First-principles data

Crystal	Symmetry	Functional	Remark	Longitudinal speed of sound in a polycrystal [km/s]	Transverse speed of sound in a polycrystal [km/s]	Elastic Debye temperature [K]
LaIrGe	P213	PET-MAD-S 1.6 (machine-learned potential)	-	3.457	1.327	157.6
Mo-Cu-Ru-Ni compound MoCuRu3Ni3	Pmm2, no. 25	DFT (PBEsol)	-	5.991	3.008	433.8
Ta-V-Fe-Ir compound Ta3V3FeIr	R3, no. 146	DFT (PBEsol)	-	5.432	2.929	398.8
ordered GaP0.6As0.4	Imm2, no. 44	DFT (PBEsol)	-	5.553	3.243	387.6
strontium chromium oxide Sr3Cr2O8	C2, no. 5	DFT (PBEsol)	-	5.482	2.841	397.1
iron indium nitride Fe7InN2	Fm-3m, no. 225	SevenNet-l3i5 (machine-learned potential)	-	6.465	2.712	410.6
In3Ga5Al2P6As4	C2, no. 5	PET-OMAD-S (machine-learned potential)	-	5.058	2.792	327.1
InGa3AlP4Sb	Pm	MACE-MPA-0+D3(BJ) (machine-learned potential)	-	5.302	2.787	327.4
chromium manganese ruthenium arsenide CrMnRuAs	F-43m, no. 216	PET-OMat-S (machine-learned potential)	-	4.941	2.779	392.1
MnPt4Zn3	Pmmm	DFT (r2SCAN)	-	4.413	2.228	306.0
ordered InTe0.75S0.25	Pm, no. 6	DFT (r2SCAN)	doubtful: it relaxed to a cell whose proportions differ from the given one's by over 8%	2.668	1.620	168.6
Mg-Ag-Sn compound MgAgSn	F-43m, no. 216	PET-MAD-S 1.6 (machine-learned potential)	-	3.875	1.960	231.1
Sn3Si2CGe4	C2, no. 5	PET-MAD-S 1.6 (machine-learned potential)	-	5.044	2.948	345.8
V-Al compound V2Al3	P4132, no. 213	PET-OMat-S (machine-learned potential)	-	7.206	3.949	532.5
iron bismuth oxide FeBiO4	Cmmm, no. 65	DFT (r2SCAN)	-	6.059	3.187	462.1
scandium lead germanide Sc4Pb3Ge5	Cm, no. 8	DFT (r2SCAN)	-	3.987	2.209	264.2
Ta-V-Ni-Zn compound Ta2VNi6Zn3	Cmmm, no. 65	DFT (PBEsol)	-	5.242	2.664	385.4
CaTi2In3Ga	Fmm2	DFT (PBEsol)	-	4.680	2.671	323.2
beryllium cadmium telluride BeCd3Te4	P-43m, no. 215	DFT (PBEsol)	-	3.459	1.754	186.8
AlGa4P2As3	Cm, no. 8	PET-OMAD-S+D3(BJ) (machine-learned potential)	-	5.265	2.937	352.7
InGaTeS5	P1, no. 1	DFT (PBEsol)	doubtful: it relaxed to a cell whose proportions differ from the given one's by over 8%	2.744	1.580	175.9
BaSrPbF6	Imm2	DFT (PBEsol)	-	4.263	2.147	276.3
Y4Se3STe2	C2, no. 5	DFT (PBEsol)	-	3.909	2.177	231.2
Ba-Sr-Ca-Zn compound BaSr3CaZn	I4/mmm, no. 139	DFT (PBEsol)	-	2.982	1.748	165.1
Co2Pd2Ni3	Imm2	DFT (PBEsol)	-	5.843	3.096	453.4
Cs5AuAsP	R3m, no. 160	DFT (PBEsol)	-	2.245	1.134	113.2
Sc4Rh8TlInAl2	I4/mmm, no. 139	DFT (PBEsol)	-	5.513	2.954	394.8
ruthenium iron phosphide RuFeP2	Pmc21, no. 26	DFT (r2SCAN)	-	7.126	4.091	585.8
ordered Ba0.25Sr0.75Po	Pm-3m, no. 221	PBEsol+D3	-	3.133	1.786	174.1
Li-Al-Pt-Pd compound LiAl2Pt3Pd6	C2/m, no. 12	DFT (PBEsol)	-	4.774	2.341	322.9
Pt-Ni-Ga compound Pt2Ni8Ga	C2/m, no. 12	DFT (PBEsol)	-	5.322	2.679	396.1
MgLi2SiSe2S2	C2	DFT (PBEsol)	-	4.767	2.423	291.5